HSE06 ΔSCF on r2SCAN+rVV10 geometries gives a Cl atom (in C6H18Cl2GeSbSi2; bonded to Ge; accepting an H bond from O; one of 2 alike) of the adsorbed product of the step O-GeCl3* + Sb(SiMe3)3 → O-GeCl2(Sb(SiMe3)2)* + SiMe3Cl (earlier: GeCl4 binds at O-H and loses Cl as HCl) on α-cristobalite SiO2(101) with 4.9 Q³ silanols/nm² (0.61 nm⁻² coverage) (remark: not checked against measurements; the product may have lower forms; less sure, as electrons probably drifted into a level that the hole pulls down) an EB(Cl 2p3/2) − EB(Cl 2p3/2, Cl bonded to Ge in GeCl4 gas) of -1.39 eV.
r2SCAN ΔSCF on r2SCAN+rVV10 geometries predicts that a Cl atom (bonded to Si; Cl-Si 2.20 Å) of intact adsorbed Si2Cl6 on Si0.5Ge0.5(100)-p(2×2) (clean, asymmetric-dimer model) (0.82 nm⁻² coverage) (remark: not checked against measurements; one random arrangement of the alloy; at best metastable, as a reacted form is lower) has an EB(Cl 2p3/2) − EB(Cl 2p3/2, Cl bonded to Si in Si2Cl6 gas) of -3.29 eV, a Cl 2p3/2 CLS in the initial-state approximation, relative to Cl bonded to Si in isolated Si2Cl6 molecules of -1.22 eV and a Cl 2p3/2 core-level shift minus its initial-state part, relative to Cl bonded to Si in gas-phase Si2Cl6 of -2.07 eV.